First-principles data

Task: estimate the r2SCAN+rVV10 result for wurtzite AlN co-doped with Li (8.33% of cation sites) and Ti (16.7% of cation sites) (σ = 0, single SQS configuration, Al₃₆Ti₈Li₄N₄₈).
Answer: theoretical density 3.320 g/cm^3, effective polar phonon wavenumber perpendicular to c 631 cm^-1 and effective frequency of polar phonons polarised along c 561 cm^-1

Q: What does rev-vdW-DF2 give for solid Mo(C11H19N2)2(NtBu)O (C11H19N2 has SMILES CC(C)(C)c1cc(C(C)(C)C)[n-]n1) (P-1 phase, molecular solid, 2 formula units in each primitive cell)?
A: The crystal density is 1.275 g/cm^3.

Task: estimate the r2SCAN+rVV10 result for lanthanum and silicon co-doped monoclinic ZrO₂ (P21/c) on 6.25% and 3.12% of cation sites respectively, with 1.56% of O sites vacant for charge compensation (σ = 0, single SQS configuration, Zr₂₉La₂SiO₆₃) (remark: the monoclinic phase is strongly distorted).
Answer: theoretical density 5.728 g/cm^3 and effective polar optical phonon frequency 329 cm^-1

Q: What does r2SCAN+rVV10 give for polar orthorhombic ZrO₂ containing Si on 3.12% of cation sites and uncompensated V_O on 1.56% of O sites (σ = 0, single SQS configuration, Zr₃₁SiO₆₃)?
A: The theoretical density is 5.969 g/cm^3 and the effective polar optical phonon frequency is 303 cm^-1.

Q: What does rev-vdW-DF2 give for bulk solid CdI₂ (layered structure, space group P-3m1, 1 formula unit per primitive cell)?
A: The crystal density is 5.579 g/cm^3, the lattice constant a is 4.287 Å, the lattice constant c is 6.848 Å and the lowest zone-centre optical phonon wavenumber is 54 cm^-1.

Task: estimate the r2SCAN+rVV10 result for P21/c HfO₂ with 3.12% of the cations replaced by Gd and 3.12% by Ta (σ = 0, single SQS configuration, Hf₃₀GdTaO₆₄).
Answer: theoretical density 10.143 g/cm^3 and effective polar optical phonon frequency 343 cm^-1

Task: estimate the r2SCAN+rVV10 result for B-doped wurtzite AlN with B on 16.7% of cation sites ((0001) epitaxial film, +3% biaxial strain, alloy modeled by one Al₄₀B₈N₄₈ SQS).
Answer: theoretical density 3.192 g/cm^3, effective polar phonon wavenumber perpendicular to c 606 cm^-1 and effective frequency of polar phonons polarised along c 598 cm^-1

Task: estimate the r2SCAN+rVV10 result for wurtzite AlN co-doped with Mg (16.7% of cation sites) and Ge (16.7% of cation sites) (σ = 0, single SQS configuration, Al₃₂Mg₈Ge₈N₄₈).
Answer: theoretical density 3.695 g/cm^3, effective polar phonon wavenumber perpendicular to c 629 cm^-1 and effective frequency of polar phonons polarised along c 587 cm^-1

Task: estimate the r2SCAN+rVV10 result for Hf₀.₅Zr₀.₅O₂ (polar orthorhombic Pca2₁) doped with Zn on 3.12% of the cation sublattice and charge-balanced by vacancies on 1.56% of O sites ((111) epitaxial film, 0% biaxial strain, alloy modeled by one Zr₁₆Hf₁₅ZnO₆₃ SQS).
Answer: theoretical density 8.054 g/cm^3 and effective polar optical phonon frequency 304 cm^-1

Q: What does r2SCAN+rVV10 give for wurtzite AlN with Y on 33.3% of the cation sites ((0001) film at +3% biaxial strain, one quasi-random Al32Y16N48 cell)?
A: The theoretical density is 3.976 g/cm^3, the effective polar phonon wavenumber perpendicular to c is 499 cm^-1 and the effective frequency of polar phonons polarised along c is 415 cm^-1.

Task: estimate the DFT (PBEsol) result for randomly placed Ir atoms on Al sites in IrAl (space group Pm-3m) (11.8 per 100 lattice sites, or 24% of the Al sites) (remark: a cell changed shape, which a film might not allow).
Answer: calculated density 15.6 g/cm^3 and (V − V_perfect)/V_perfect at equal number of lattice sites (uncertainty ≥ 0.5 pp) 2.9 %

Task: estimate the r2SCAN+rVV10 result for monoclinic (P21/c) ZrO2 with Gd on 6.25% of the cation sites, Sc on 6.25% of the cation sites and compensating vacancies on 3.12% of the O sites (stress-free, one quasi-random Zr28Gd2Sc2O62 cell).
Answer: theoretical density 5.787 g/cm^3 and effective polar optical phonon frequency 340 cm^-1

Q: What does r2SCAN+rVV10 give for ZrO₂ (polar orthorhombic Pca2₁) doped with Ga on 6.25% of the cation sublattice and charge-balanced by vacancies on 1.56% of O sites ((111) epitaxial film, +2% biaxial strain, alloy modeled by one Zr₃₀Ga₂O₆₃ SQS)?
A: The theoretical density is 5.863 g/cm^3 and the effective polar optical phonon frequency is 263 cm^-1.

Task: estimate the r2SCAN+rVV10 result for monoclinic P21/c HfO₂ with 6.25% cation-site Sc doping and 1.56% of O sites vacant for charge compensation (coherent with the (001) plane of the polar phase at +1% biaxial strain, in its own most stable orientation, one SQS supercell (Hf₃₀Sc₂O₆₃)).
Answer: theoretical density 9.729 g/cm^3 and effective polar optical phonon frequency 338 cm^-1

Task: estimate the r2SCAN+rVV10 result for tetragonal (P42/nmc) HfO2 with In on 6.25% of the cation sites and compensating vacancies on 1.56% of the O sites (clamped to the polar phase's (111) plane at 0% biaxial strain, in its own lowest orientation, one quasi-random Hf30In2O63 cell) (remark: the tetragonal cell is distorted, and is tetragonal only on average).
Answer: theoretical density 10.303 g/cm^3 and effective polar optical phonon frequency 247 cm^-1

Q: What does r2SCAN+rVV10 give for yttrium-doped tetragonal HfO₂ (space group P42/nmc) with Y on 6.25% of its cation sites and compensating vacancies on 1.56% of its O sites (coherent with the (001) plane of the polar phase at -1% biaxial strain, in its own most stable orientation, one SQS supercell (Hf₃₀Y₂O₆₃))?
A: The theoretical density is 10.310 g/cm^3 and the effective polar optical phonon frequency is 171 cm^-1.

Task: estimate the DFT (PBEsol) result for randomly placed Si vacancies in RhSi (space group Pnma) (6.0 per 100 lattice sites, or 12% of the Si sites) (remark: a cell changed shape, which a film might not allow).
Answer: calculated density 8.13 g/cm^3 and (V − V_perfect)/V_perfect at equal number of lattice sites (uncertainty ≥ 0.5 pp) -3.5 %

Q: What does DFT (PBEsol) give for randomly placed Ti atoms on Si sites in Si2 Ti1 (space group Cmcm) (defect-to-lattice-site ratio 3.0:100, corresponding to 5% of the silicon positions)?
A: The calculated density is 4.17 g/cm^3 and the (V − V_perfect)/V_perfect at equal number of lattice sites (uncertainty ≥ 0.5 pp) is 0.8 %.

Task: estimate the r2SCAN+rVV10 result for P21/c Hf₀.₅Zr₀.₅O₂ with 12.5% of the cations replaced by Sc and 12.5% by Ta (σ = 0, single SQS configuration, Hf₁₂Zr₁₂Sc₄Ta₄O₆₄).
Answer: theoretical density 7.860 g/cm^3 and effective polar optical phonon frequency 347 cm^-1

Q: What does r2SCAN+rVV10 give for magnesium-doped tetragonal ZrO₂ (space group P42/nmc) with Mg on 3.12% of its cation sites and compensating vacancies on 1.56% of its O sites (σ = 0, single SQS configuration, Zr₃₁MgO₆₃)?
A: The theoretical density is 5.990 g/cm^3 and the effective polar optical phonon frequency is 210 cm^-1.

Task: estimate the r2SCAN+rVV10 result for polar orthorhombic ZrO₂ (No. 29) with 3.12% of the anions replaced by N and 1.56% of the O sites vacant to balance charge (fully relaxed Zr₃₂O₆₁N₂ supercell).
Answer: theoretical density 5.984 g/cm^3 and effective polar optical phonon frequency 307 cm^-1

Q: What does DFT (PBEsol) give for randomly placed Ti vacancies in TiAl (space group P4/mmm) (11.8 per 100 lattice sites, or 24% of the Ti sites) (remark: the lattice partly rebuilt itself on relaxing; a cell changed shape, which a film might not allow; not fully relaxed)?
A: The calculated density is 3.57 g/cm^3 and the (V − V_perfect)/V_perfect at equal number of lattice sites (uncertainty ≥ 0.5 pp) is -6.2 %.

Q: What does rev-vdW-DF2 give for solid Zn(C9H16NO)2 (C9H16NO has SMILES CCCCN=C(C)C=C(C)[O-]) (molecular crystal, space group P-1, 2 formula units per primitive cell)?
A: The crystal density is 1.316 g/cm^3 and the lowest zone-centre optical phonon wavenumber is 38 cm^-1.

Task: estimate the r2SCAN+rVV10 result for monoclinic (P21/c) ZrO2 with Nd on 6.25% of the cation sites and compensating vacancies on 1.56% of the O sites (stress-free, one quasi-random Zr30Nd2O63 cell).
Answer: theoretical density 5.896 g/cm^3 and effective polar optical phonon frequency 337 cm^-1

Task: estimate the DFT (PBEsol) result for antisite disorder in Si1 V3 (space group Pm-3n) (chemical long-range order 0.75 on a scale from 0 for random to 1 for ordered).
Answer: calculated density 5.95 g/cm^3 and (V − V_perfect)/V_perfect at equal number of lattice sites (uncertainty ≥ 0.5 pp) 0.6 %

Task: estimate the r2SCAN+rVV10 result for polar orthorhombic HfO₂ (No. 29) with 3.12% of the anions replaced by N and 1.56% of the O sites vacant to balance charge (0% biaxially strained (111) film, modeled with a cell of Hf₃₂O₆₁N₂).
Answer: theoretical density 10.477 g/cm^3 and effective polar optical phonon frequency 312 cm^-1

Task: estimate the r2SCAN+rVV10 result for Gd-doped wurtzite GaN with Gd on 8.33% of cation sites ((0001) epitaxial film, +2% biaxial strain, alloy modeled by one Ga₄₄Gd₄N₄₈ SQS).
Answer: theoretical density 6.221 g/cm^3, effective polar phonon wavenumber perpendicular to c 504 cm^-1 and effective frequency of polar phonons polarised along c 474 cm^-1

Q: What does r2SCAN+rVV10 give for tetragonal P42/nmc Hf₀.₅Zr₀.₅O₂ with Ti substituting 6.25% of the cations (coherent with the (001) plane of the polar phase at -2% biaxial strain, in its own most stable orientation, one SQS supercell (Hf₁₅Zr₁₅Ti₂O₆₄))?
A: The theoretical density is 8.313 g/cm^3 and the effective polar optical phonon frequency is 215 cm^-1.

Task: estimate the r2SCAN+rVV10 result for P21/c ZrO₂ (epitaxially strained to the (111) plane of the polar phase at -1% biaxial strain, in its own lowest-energy orientation) (remark: the monoclinic phase is strongly distorted).
Answer: theoretical density 5.811 g/cm^3 and effective polar optical phonon frequency 310 cm^-1

Q: What does DFT (PBEsol) give for randomly placed Si vacancies in Ni2 Si1 (space group Pnma) (defect-to-lattice-site ratio 3.1:100, corresponding to 9% of the silicon positions)?
A: The calculated density is 7.60 g/cm^3 and the (V − V_perfect)/V_perfect at equal number of lattice sites (uncertainty ≥ 0.5 pp) is -1.7 %.

Q: What does r2SCAN+rVV10 give for monoclinic P21/c Hf₀.₅Zr₀.₅O₂ with 6.25% cation-site Er doping and 1.56% of O sites vacant for charge compensation (coherent with the (111) plane of the polar phase at +2% biaxial strain, in its own most stable orientation, one SQS supercell (Hf₁₅Zr₁₅Er₂O₆₃))?
A: The theoretical density is 8.245 g/cm^3 and the effective polar optical phonon frequency is 338 cm^-1.

Q: What does r2SCAN+rVV10 give for compacted SiO₂ glass (from 5 simulation cells, each containing 120 atoms) (remark: the glass is a bond-switching model)?
A: The density is 2.55 g/cm³.